Ru(0001), with a quarter layer of O in hcp hollows (2×2), reaction HfCp(NMe2)3 → C11H22HfN3* + H* (by C-H scission, on the surface's metal atoms; HfCp(NMe2)3 = (cyclopentadienyl)tris(dimethylamido)hafnium), 1.01 nm² cell by rev-vdW-DF2//r2SCAN+rVV10 (remark: r2SCAN+rVV10 missed its lab check on barriers; crowded by its periodic images) → transition-state energy (relative to the separated reactants) -1.48 eV
a-SiO2 with a surface OH coverage of 4.1 per nm², reaction [C6H5O]* + Ru(tmm)(CO)3 → [C6H5O]Ru(tmm)(CO)2* + CO (Ru(tmm)(CO)3 = tricarbonyl(trimethylenemethane)ruthenium) at a full inhibitor layer of phenol (bound by phenol + OH* → C6H5O* + H2O; 4.1 per nm²), less one molecule per cell,, 1.45 nm² supercell by ωB97M-V//r2SCAN+rVV10 (remark: not checked against measurements; from a constrained structure, not a true saddle; one patch of a glass that a learned potential made; the slab has a lower form) → transition-state energy (relative to the separated reactants) 1.56 eV, activation barrier (from the adsorbed state) 2.27 eV
clean W(110) surface, reaction [C4H9S]* + MoO2(acac)2 → acac* + [C4H9S]MoO2(acac) (MoO2(acac)2 = bis(acetylacetonato)dioxomolybdenum) at a full inhibitor layer of butanethiol (bound by BuSH → C4H9S* + ½ H2; 6.1 per nm²), 1.48 nm² supercell by rev-vdW-DF2//r2SCAN+rVV10 (remark: not checked against measurements; from a constrained structure, not a true saddle; its electronic state is in doubt) → transition-state energy (relative to the separated reactants) 7.94 eV, activation barrier (from the adsorbed state) 8.54 eV
clean TiN(100), reaction Mo(CO)6 → Mo(CO)5* + CO* at a full inhibitor layer of bis(dimethylamino)dimethylsilane (bound by SiMe2(NMe2)2 → SiC4H12N* + C2H6N*; 1.1 per nm²), less one molecule per cell,, 1.78 nm² supercell by rev-vdW-DF2//r2SCAN+rVV10 (remark: not checked against measurements; from a constrained structure, not a true saddle; its electronic state is in doubt) → transition-state energy (relative to the separated reactants) -1.06 eV, activation barrier (from the adsorbed state) 0.19 eV, shift of the transition-state energy by the inhibitor (inhibited less uninhibited surface, each at its best site) -0.49 eV
a-WO3 with 4.1 OH/nm² (W native oxide model), reaction O-H* + MoO2Cl2 → O-MoO2Cl* + HCl at a full inhibitor layer of 3-hexyne (bound by hexyne + H* → C6H11*; 2.7 per nm²), 1.46 nm² supercell by rev-vdW-DF2//r2SCAN+rVV10 (remark: not checked against measurements; from a constrained structure, not a true saddle; one patch of a glass that a learned potential made) → transition-state energy (relative to the separated reactants) 1.30 eV, activation barrier (from the adsorbed state) 1.74 eV, shift of the transition-state energy by the inhibitor (inhibited less uninhibited surface, each at its best site) 1.41 eV
a-HfO2 with a surface OH coverage of 6.7 per nm², reaction O-H* + Hf(NMe2)4 → O-Hf(NMe2)3* + HNMe2 (Hf(NMe2)4 = tetrakis(dimethylamido)hafnium) at a full inhibitor layer of butyl(dimethylamino)dimethylsilane (bound by SiMe2(nBu)(NMe2) + H* → SiC6H15* + C2H7N; 2.5 per nm²), less one molecule per cell,, 1.19 nm² supercell by rev-vdW-DF2//r2SCAN+rVV10 (remark: not checked against measurements; one patch of a glass that a learned potential made) → transition-state energy (relative to the separated reactants) -0.37 eV, activation barrier (from the adsorbed state) 0.05 eV, shift of the transition-state energy by the inhibitor (inhibited less uninhibited surface, each at its best site) 1.30 eV, reaction energy (from the separated reactants to the adsorbed products) -1.15 eV, reaction energy (from the separated reactants to the separated products) -1.07 eV
clean Co(0001) surface, reaction Ru(EtCp)2 → Ru(EtCp)* + EtCp* (Ru(EtCp)2 = bis(ethylcyclopentadienyl)ruthenium) at a full inhibitor layer of trimethoxy(propyl)silane (bound by Si(nPr)(OMe)3 → SiC6H15O3* + ½ H2; 1.4 per nm²), less one molecule per cell,, 1.47 nm² supercell by r2SCAN+rVV10 (remark: not checked against measurements; from a constrained structure, not a true saddle) → transition-state energy (relative to the separated reactants) 0.18 eV, shift of the transition-state energy by the inhibitor (inhibited less uninhibited surface, each at its best site) 0.79 eV
bare amorphous Al2O3, reaction Ru(EtCp)2 → Ru(EtCp)* + EtCp* (Ru(EtCp)2 = bis(ethylcyclopentadienyl)ruthenium) at a full inhibitor layer of aniline (bound by aniline → C6H6N* + H*; 2.7 per nm²), less one molecule per cell,, 1.11 nm² cell by HSE06-D3(BJ)//r2SCAN+rVV10 (remark: not checked against measurements; an unconfirmed saddle; one patch of a glass that a learned potential made) → transition-state energy (relative to the separated reactants) 2.80 eV, shift of the transition-state energy by the inhibitor (inhibited less uninhibited surface, each at its best site) 2.28 eV
0.50 ML O/Mo(110) in the (2×1) phase (3-fold hollow sites), reaction [C6H5N]H* + Ru(EtCp)2 → [C6H5N]Ru(EtCp)* + EtCpH (Ru(EtCp)2 = bis(ethylcyclopentadienyl)ruthenium) at a full inhibitor layer of aniline (bound by aniline → C6H6N* + ½ H2; 3.9 per nm²), 1.82 nm² supercell by optB88-vdW//r2SCAN+rVV10 (remark: not checked against measurements; from a constrained structure, not a true saddle) → transition-state energy (relative to the separated reactants) 4.98 eV, activation barrier (from the adsorbed state) 5.84 eV
clean Cu(111) surface, reaction RuO4 → RuO3* + O* at a full inhibitor layer of isopropanol (bound by iPrOH → C3H7O* + ½ H2; 3.4 per nm²), less one molecule per cell,, 1.48 nm² supercell by optB88-vdW//r2SCAN+rVV10 (remark: not checked against measurements) → transition-state energy (relative to the separated reactants) -2.22 eV, activation barrier (from the adsorbed state) 0.65 eV, shift of the transition-state energy by the inhibitor (inhibited less uninhibited surface, each at its best site) -0.32 eV, reaction energy (from the separated reactants to the adsorbed products) -2.55 eV
hydroxylated hexagonal La2O3(0001) (10.0 OH/nm²), reaction MoO2Cl2 → MoO2Cl* + Cl* at a full inhibitor layer of aniline (bound by aniline + OH* → C6H6N* + H2O; 3.3 per nm²), 1.20 nm² supercell by r2SCAN+rVV10 (remark: not checked against measurements; from a constrained structure, not a true saddle; the constraint may raise the top; the slab has a lower form; the surface has many forms, and lower ones may exist) → transition-state energy (relative to the separated reactants) 0.09 eV, activation barrier (from the adsorbed state) 0.89 eV, shift of the transition-state energy by the inhibitor (inhibited less uninhibited surface, each at its best site) 3.13 eV
hydroxylated monoclinic ZrO2(-111), with 4.5 bridging OH per nm², carrying the product of O-H* + Ru(dmpd)2 → O-Ru(dmpd)* + Hdmpd, reaction Ru(dmpd)* + H2 → RuH* + Hdmpd, 1.33 nm² supercell by r2SCAN+rVV10 (remark: not checked against measurements; the precursor's own reaction is doubtful) → transition-state energy (relative to the separated reactants) 0.44 eV, reaction energy (from the separated reactants to the adsorbed products) 0.09 eV, reaction energy (from the separated reactants to the separated products, with the surface annealed) 3.01 eV